First-principles data

Compound  Symmetry  System  Method  Result
RhCo$_{6}$Pt  P4/mmm  palladium dopant on a platinum site (Pd$_{\mathrm{Pt}}$), on 1 of 4 sublattice sites  LDA  density of states N(E) averaged over approximately E$_{F}$ ± 0.4 eV 1.440 states/eV per atom; spin polarization ratio near the Fermi energy -29.59 %; M$_{tot}$ per cell 41.44 μB; maximum site-projected spin moment 1.662 μB
Y$_{5}$Au$_{2}$Sb  I4/mcm  silver dopant on a gold site (Ag$_{\mathrm{Au}}$), on 1 of 8 sublattice sites  HSE06  density of states N(E) averaged over approximately E$_{F}$ ± 0.4 eV 0.645 states/eV per atom
ordered Cu$_{2}$GeSTe$_{0.5}$Se$_{1.5}$  P1  -  rMS-RPBEl  density of states N(E) averaged over approximately E$_{F}$ ± 0.4 eV 0.263 states/eV per atom
Ta$_{2}$Si  I4/mcm  beryllium dopant on a silicon site (Be$_{\mathrm{Si}}$), on 1 of 8 sublattice sites  PBEsol  density of states N(E) averaged over approximately E$_{F}$ ± 0.4 eV 0.566 states/eV per atom
In$_{3}$N$_{2}$As  Cm  neutral indium vacancy (V$_{\mathrm{In}}$) (site 6 of 6), supercell size: 36 atoms  r2SCAN+D4  density of states N(E) averaged over approximately E$_{F}$ ± 0.4 eV 0.105 states/eV per atom
Ti6CoGa2  P-62m  neutral Ti vacancy (14-fold site), 27-atom cell  r2SCAN+rVV10  density of states N(E) averaged over approximately E$_{F}$ ± 0.4 eV 1.061 states/eV per atom
V$_{5}$MoFe$_{2}$  I4/mmm  -  HISS  density of states N(E) averaged over approximately E$_{F}$ ± 0.4 eV 0.385 states/eV per atom
CuTi2Bi3  P-4m2  neutral Bi-on-Ti antisite, 24-atom cell  PBEsol  density of states N(E) averaged over approximately E$_{F}$ ± 0.4 eV 0.693 states/eV per atom
TiNi$_{2}$Al$_{3}$  P4/mmm  molybdenum dopant on a titanium site (Mo$_{\mathrm{Ti}}$), on 1 of 4 sublattice sites  TASK  density of states N(E) averaged over approximately E$_{F}$ ± 0.4 eV 0.439 states/eV per atom
GdAuCu4  F-43m  neutral Cu-on-Au antisite, 24-atom cell  HSE06  density of states N(E) averaged over approximately E$_{F}$ ± 0.4 eV 0.365 states/eV per atom; spin polarization ratio near the Fermi energy -11.98 %; M$_{tot}$ per cell 29.22 μB; maximum site-projected spin moment 7.111 μB
Sc$_{3}$Pd$_{2}$  R$\bar{3}$  -  HSE06  density of states N(E) averaged over approximately E$_{F}$ ± 0.4 eV 0.793 states/eV per atom
rock-salt TiN  Fm-3m  Sb substituting for Ti, 1 in 27  HSE06  density of states N(E) averaged over approximately E$_{F}$ ± 0.4 eV 0.295 states/eV per atom
CrPd$_{6}$Zn  Pmmm  nickel dopant on a zinc site (Ni$_{\mathrm{Zn}}$), on 1 of 4 sublattice sites  HISS  density of states N(E) averaged over approximately E$_{F}$ ± 0.4 eV 0.374 states/eV per atom; spin polarization ratio near the Fermi energy -38.50 %; M$_{tot}$ per cell 5.674 μB; maximum site-projected spin moment 3.754 μB
Zn$_{3}$Ga$_{5}$  R$\bar{3}$m  neutral gallium vacancy (V$_{\mathrm{Ga}}$) (next to 6 Ga), supercell size: 32 atoms  r2SCAN  density of states N(E) averaged over approximately E$_{F}$ ± 0.4 eV 0.328 states/eV per atom
Cu$_{3}$BiS$_{4}$  Pmn2$_{1}$  molybdenum dopant on a bismuth site (Mo$_{\mathrm{Bi}}$), on 1 of 4 sublattice sites  PBEsol  density of states N(E) averaged over approximately E$_{F}$ ± 0.4 eV 0.527 states/eV per atom
BaIrRhCu  R3m  neutral copper vacancy (V$_{\mathrm{Cu}}$), supercell size: 32 atoms  r2SCAN  density of states N(E) averaged over approximately E$_{F}$ ± 0.4 eV 0.598 states/eV per atom; spin polarization ratio near the Fermi energy -35.77 %; maximum site-projected spin moment 0.627 μB
V$_{8}$Ga$_{2}$C$_{3}$N$_{3}$  P$\bar{3}$m1  boron dopant on a carbon site (B$_{\mathrm{C}}$) (site 1 of 2), 16.7% B-doped  MS-PBEl  density of states N(E) averaged over approximately E$_{F}$ ± 0.4 eV 0.608 states/eV per atom
PtAu2Zn  I-4m2  Co substituting for Pt, 1 in 8  BEEF-vdW  density of states N(E) averaged over approximately E$_{F}$ ± 0.4 eV 0.340 states/eV per atom; spin polarization ratio near the Fermi energy -23.57 %; M$_{tot}$ per cell 1.344 μB; maximum site-projected spin moment 1.516 μB
ZrWC$_{2}$  P3  vanadium dopant on a zirconium site (6-fold site), on 1 of 9 sublattice sites  HSE06  density of states N(E) averaged over approximately E$_{F}$ ± 0.4 eV 0.281 states/eV per atom
Fe5Pt6Ni  Cmmm  neutral Fe vacancy (site 2 of 3), 36-atom cell  HSE12s  density of states N(E) averaged over approximately E$_{F}$ ± 0.4 eV 0.248 states/eV per atom; spin polarization ratio near the Fermi energy -20.35 %; M$_{tot}$ per cell 60 μB; maximum site-projected spin moment 3.887 μB
Ta$_{4}$Ir$_{4}$Al$_{7}$Pb  Fmm2  pair in the close arrangement  HSE06  density of states N(E) averaged over approximately E$_{F}$ ± 0.4 eV 0.251 states/eV per atom
ScRu$_{4}$Sn$_{3}$  I4/mmm  aluminum dopant on a tin site (Al$_{\mathrm{Sn}}$) (site 2 of 2), on 1 of 12 sublattice sites  HSE06  density of states N(E) averaged over approximately E$_{F}$ ± 0.4 eV 0.203 states/eV per atom
beta-Mn-type Mo$_{3}$Al$_{2}$C  -  -  r2SCAN-L  density of states N(E) averaged over approximately E$_{F}$ ± 0.4 eV 0.674 states/eV per atom
Ni$_{3}$Au$_{3}$Te$_{8}$  R$\bar{3}$m  copper dopant on a gold site (Cu$_{\mathrm{Au}}$) (6-fold site), on 1 of 6 sublattice sites  HSE06  density of states N(E) averaged over approximately E$_{F}$ ± 0.4 eV 0.505 states/eV per atom